Calculated properties

ωB97X-D3(BJ) run on gaseous CoCl2(py)⁺, quintet, cation of: dichloro(pyridine)cobalt finished: net atomic charge of cobalt in the Hirshfeld scheme = 0.52 e, Hirshfeld net atomic charge on each chlorine = -0.01 e, Hirshfeld charge on the pyridine ligand = 0.51 e, spin population (Hirshfeld) of the cobalt atom = 2.94, Hirshfeld spin density on each chlorine atom = 0.45, Hirshfeld spin population on the pyridine ligand = 0.16
ωB97X-D3(BJ) run on gaseous CoCp(CO)2, name: dicarbonyl(cyclopentadienyl)cobalt finished: net atomic charge of cobalt in the Hirshfeld scheme = 0.00 e, Cp ligand charge (Hirshfeld) = 0.04 e, q_Hirshfeld per CO ligand = -0.02 e
ωB97X-D3(BJ) run on gaseous CoH(CO)3⁻, doublet, anion of: tricarbonylhydridocobalt finished: net atomic charge of cobalt in the Hirshfeld scheme = -0.20 e, net atomic charge of hydrogen in the Hirshfeld scheme = -0.11 e, q_Hirshfeld per CO ligand = -0.23 e, spin population (Hirshfeld) of the cobalt atom = 0.77, spin population (Hirshfeld) of the hydrogen atom = 0.00, ρ_spin per CO ligand (Hirshfeld) = 0.08
ωB97X-D3(BJ) run on gaseous CoH(chd), name: (1,3-cyclohexadiene)hydridocobalt finished: net atomic charge of cobalt in the Hirshfeld scheme = 0.13 e, Hirshfeld charge of the monatomic H ligand on the Co center = -0.19 e, Hirshfeld charge on the 1,3-cyclohexadiene ligand = 0.06 e, spin population (Hirshfeld) of the cobalt atom = 2.11, Hirshfeld N_α − N_β for the terminal H on the central Co = 0.01, Hirshfeld spin population on the 1,3-cyclohexadiene ligand = -0.11
ωB97X-D3(BJ) run on gaseous Co(MeCp), name: (methylcyclopentadienyl)cobalt finished: net atomic charge of cobalt in the Hirshfeld scheme = 0.24 e, Hirshfeld (stockholder) charge of the MeCp moiety = -0.23 e, spin population (Hirshfeld) of the cobalt atom = 1.88, MeCp spin population (Hirshfeld) = 0.12
ωB97X-D3(BJ) run on gaseous CoI(CO)⁺, quartet, cation of: carbonyliodocobalt (remark: a ground state's spin is unsure) finished: net atomic charge of cobalt in the Hirshfeld scheme = 0.49 e, net atomic charge of iodine in the Hirshfeld scheme = 0.22 e, Hirshfeld (stockholder) charge of bound CO = 0.29 e, spin population (Hirshfeld) of the cobalt atom = 2.40, spin population (Hirshfeld) of the iodine atom = 0.58, Hirshfeld spin population on the carbonyl ligand = 0.02
ωB97X-D3(BJ) run on gaseous CoClBr⁺, quintet, cation of: bromochlorocobalt finished: net atomic charge of cobalt in the Hirshfeld scheme = 0.69 e, net atomic charge of chlorine in the Hirshfeld scheme = 0.04 e, net atomic charge of bromine in the Hirshfeld scheme = 0.27 e, spin population (Hirshfeld) of the cobalt atom = 2.90, spin population (Hirshfeld) of the chlorine atom = 0.42, spin population (Hirshfeld) of the bromine atom = 0.69
ωB97X-D3(BJ) run on gaseous Co(allyl)(CO)2, name: (allyl)dicarbonylcobalt finished: net atomic charge of cobalt in the Hirshfeld scheme = -0.01 e, total Hirshfeld charge of the allyl fragment = 0.04 e, q_Hirshfeld per CO ligand = -0.01 e
ωB97X-D3(BJ) run on gaseous CoOCl2⁻, quintet, anion of: dichlorooxocobalt finished: net atomic charge of cobalt in the Hirshfeld scheme = 0.26 e, net atomic charge of oxygen in the Hirshfeld scheme = -0.43 e, Hirshfeld net atomic charge on each chlorine = -0.42 e, spin population (Hirshfeld) of the cobalt atom = 2.81, spin population (Hirshfeld) of the oxygen atom = 0.93, Hirshfeld spin density on each chlorine atom = 0.13
ωB97X-D3(BJ) run on gaseous CoCp(N2)⁺, quartet, cation of: (cyclopentadienyl)(dinitrogen)cobalt finished: net atomic charge of cobalt in the Hirshfeld scheme = 0.50 e, Cp ligand charge (Hirshfeld) = 0.27 e, Hirshfeld charge on the dinitrogen ligand = 0.23 e, spin population (Hirshfeld) of the cobalt atom = 2.52, Hirshfeld spin density on the cyclopentadienyl ligand = 0.44, Hirshfeld spin population on the dinitrogen ligand = 0.04
ωB97X-D3(BJ) run on gaseous CoCp(CO)(PH3)⁻, doublet, anion of: carbonyl(cyclopentadienyl)(phosphine)cobalt finished: net atomic charge of cobalt in the Hirshfeld scheme = -0.12 e, Cp ligand charge (Hirshfeld) = -0.49 e, Hirshfeld (stockholder) charge of bound CO = -0.34 e, Hirshfeld (stockholder) charge on the phosphane ligand = -0.05 e, spin population (Hirshfeld) of the cobalt atom = 1.18, Hirshfeld spin density on the cyclopentadienyl ligand = 0.12
ωB97X-D3(BJ) run on gaseous CoClBr2, name: dibromochlorocobalt finished: net atomic charge of cobalt in the Hirshfeld scheme = 0.34 e, net atomic charge of chlorine in the Hirshfeld scheme = -0.14 e, Hirshfeld net atomic charge on each bromine = -0.10 e, spin population (Hirshfeld) of the cobalt atom = 2.87, spin population (Hirshfeld) of the chlorine atom = 0.35, Hirshfeld spin density on each bromine atom = 0.39